Task: estimate the transition-state theory with Eckart tunneling on ωB97M-V//ωB97X-D3(BJ) result for the gas-phase reaction MoOF4 + SiCl(OSiH3)3 → MoOClF3 + SiF(OSiH3)3 (second reactant: a molecular model of a chloride; surface modeled: silica) (remark: not checked against measurements).
Answer: log10 of the rate constant in cm³ molecule⁻¹ s⁻¹ (100 °C, high-pressure limit) -24.6, log10 of the rate constant in cm³ molecule⁻¹ s⁻¹ (200 °C, high-pressure limit) -22.7, log10 of the rate constant in cm³ molecule⁻¹ s⁻¹ (300 °C, high-pressure limit) -21.5 and log10 of the rate constant in cm³ molecule⁻¹ s⁻¹ (400 °C, high-pressure limit) -20.6

Task: estimate the transition-state theory with Eckart tunneling on PBE0-D3(BJ)//ωB97X-D3(BJ) result for the vapor-phase conversion of RuCl2(CO)2 into RuHCl2I(CO)2 via HI oxidative addition (remark: the same calculation in ωB97M-V missed its lab check on rates; one step's saddle wasn't found in DFT; may be far slower at low pressure).
Answer: log10 of the rate constant in cm³ molecule⁻¹ s⁻¹ (100 °C, high-pressure limit) -22.8, log10 of the rate constant in cm³ molecule⁻¹ s⁻¹ (200 °C, high-pressure limit) -20.7, log10 of the rate constant in cm³ molecule⁻¹ s⁻¹ (300 °C, high-pressure limit) -19.3 and log10 of the rate constant in cm³ molecule⁻¹ s⁻¹ (400 °C, high-pressure limit) -18.3